Computed values

crystal & symmetry & method & remark & result \\
\hline
Bi$_3$InTa$_4$O$_{16}$ & #1 & DFT (r2SCAN) & - & energy offset between the first and second valence bands 0.21 eV \\
Y$_2$ScCrS$_6$ & #14 & DFT (r2SCAN) & Some of its fitted couplings may be false, so none of these values can be relied on & ⟨μ$_{spin}$(Cr)⟩ including induced moments 3 μB \\
BaMnAsO$_6$ & #149 & r²SCAN+U & - & μ_0M_s 0.19 T; spin polarization at the Fermi level 100 % \\
CaAu$_8$Al$_4$ & #139 & DFT (r2SCAN) & - & EFG V$_{zz}$ (Ca) 2.51 ×10²¹ V/m²; η of the EFG at Ca 0.00; abs(C$_Q$) for Ca 2.48 MHz; maximum calcium nuclear quadrupole resonance (NQR) frequency 0.531 MHz; EFG V$_{zz}$ (Al) 1.13 ×10²¹ V/m²; η of the EFG at Al 0.47 \\